formula  space group  functional  result
CeMgGa  P-62m  DFT (r2SCAN)  net magnetic moment 0.00 μB/atom
monoclinic Na2Mg2(C2O4)3·2H2O  P21/c  hybrid DFT (HSE06)  calculated band gap 5.49 eV
hexagonal SrInGe  P63/mmc  DFT (r2SCAN)  plasma frequency 2.13 eV; rms Fermi velocity 4.28 ×10⁵ m/s; resistivity times mean free path 51.6 ×10⁻¹⁶ Ω m²; lowest plasma frequency 1.73 eV; highest plasma frequency 2.77 eV; resistivity times mean free path along best axis 31.8 ×10⁻¹⁶ Ω m²
orthorhombic BiMnGaO5  Pbam  r²SCAN+U  gap slope with pressure 6.6 meV/GPa; calculated gap slope with log volume -1.14 eV; calculated least direct gap slope with log volume -1.17 eV; log moment slope with log volume 0.46; hydrostatic bulk modulus 171 GPa
Hf2FeGe2  C2/m  DFT (r2SCAN)  elastic constant (C44) 87.1 GPa; elastic constant (C55) 77.7 GPa; elastic constant (C66) 99.9 GPa; elastic constant (C15) -7.9 GPa; elastic constant (C25) 8.9 GPa; elastic constant (C35) 6.9 GPa
orthorhombic Rb2CdH4  Pnma  DFT (r2SCAN)  formation energy -0.24 eV/atom
tetragonal NbPt12Zn3  P4/mmm  DFT (r2SCAN)  interband ε2 (0.5 eV) 57; interband ε2 (0.75 eV) 51; interband ε2 (1 eV) 46; interband ε2 (1.25 eV) 35; interband ε2 (1.5 eV) 37; interband ε2 (2 eV) 37
rhombohedral La3Y3ScSe8  R-3m  r²SCAN+rVV10  states at the Fermi level 0.45 per eV per atom
monoclinic LaPuBr5  P21/m  r²SCAN+rVV10  magnetisation 0.31 T
Mg3Zn8Ga  R3m  DFT (r2SCAN)  absorption of a small sphere in water (400 to 700 nm) 5.3 μm²/μm³; absorption of a small sphere in water (700 to 1350 nm) 1.5 μm²/μm³
orthorhombic La4As3Te  Pmmm  r²SCAN+rVV10  mean Bader charge (La) 1.63 e; mean Bader charge (As) -1.73 e; mean Bader charge (Te) -1.33 e
triclinic C17H15NO5  P-1  r²SCAN+rVV10 shifted to the HSE06 gap  refractive index at long wavelengths 1.76; electronic permittivity 3.11; refractive index at 589 nm 1.83; birefringence at long wavelengths 0.346; birefringence at 589 nm 0.453; Abbe number 13
monoclinic Sc4Hf2Sn3C3  C2/c  DFT (r2SCAN)  mean Bader charge (Sc) 1.61 e; mean Bader charge (Hf) 1.72 e; mean Bader charge (Sn) -1.04 e; mean Bader charge (C) -2.26 e
hexagonal ErRh3B2  P6/mmm  DFT (r2SCAN)  elastic constant (C11) 408 GPa; elastic constant (C12) 121 GPa; elastic constant (C13) 172 GPa; elastic constant (C33) 329 GPa; elastic constant (C44) 109 GPa
cubic Mn (manganese metal)  I-43m  DFT (r2SCAN)  magnetisation 0.30 T; spin polarisation at Fermi level 13 %
cubic Cs2HgMnBr6  Fm-3m  r²SCAN+U+rVV10 shifted to the HSE06 gap  refractive index at long wavelengths 2.07; electronic permittivity 4.28; refractive index at 589 nm 2.36; onset of direct absorption at 1 per μm 2.11 eV; calculated onset above band gap 1.25 eV; onset of direct absorption at 10 per μm 2.82 eV
cubic FeCoRhZn  F-43m  DFT (r2SCAN)  site moments (Fe) 3.13 μB; site moments (Co) 1.68 μB; site moments (Rh) 0.44 μB; site moments (Zn) -0.06 μB
monoclinic VH2Cl6  C2  hybrid DFT (HSE06)  calculated least direct gap 2.25 eV
CsK3Cd2Pb2  Pm  r²SCAN shifted to the HSE06 gap  refractive index at 589 nm (at 50° from c) 3.97; refractive index at 589 nm (at 35° from a) 2.38; refractive index at 589 nm (along b) 4.03
cubic LiCo5S8  F-43m  DFT (r2SCAN)  electrons per atom (filled shells, Co 3d) 7.6; band centre from the Fermi level (filled shells, Co 3d) -1.89 eV; electrons per atom (filled shells, S 3p) 4.6; band centre from the Fermi level (filled shells, S 3p) -3.71 eV
NaTl3Np3S8  R-3m  hybrid DFT (HSE06)  calculated band gap 1.88 eV
trigonal CaGeSeO6  P-31c  DFT (r2SCAN)  quadrupole coupling size (Ge) 9.80 MHz; highest NQR line (Ge) 1.63 MHz; field gradient Vzz (Se) 1.00 ×10²¹ V/m²; field gradient's asymmetry (Se) 0.00; field gradient Vzz (O) 13.8 ×10²¹ V/m²; field gradient's asymmetry (O) 0.71
orthorhombic YPd6Au5  Cmmm  DFT (r2SCAN)  electrons per atom (filled shells, Y 4d) 2.0; band centre from the Fermi level (filled shells, Y 4d) -3.11 eV; electrons per atom (filled shells, Pd 4d) 9.4; band centre from the Fermi level (filled shells, Pd 4d) -2.26 eV; electrons per atom (filled shells, Au 5d) 9.7; band centre from the Fermi level (filled shells, Au 5d) -4.07 eV
La2Nb3O8S2  Pnnm  DFT (r2SCAN)  electrons per atom (filled shells, La 5d) 1.1; band centre from the valence band top (filled shells, La 5d) -4.92 eV; electrons per atom (filled shells, La 4f) 0.2; band centre from the valence band top (filled shells, La 4f) -4.08 eV; electrons per atom (filled shells, Nb 4d) 2.7; band centre from the valence band top (filled shells, Nb 4d) -5.44 eV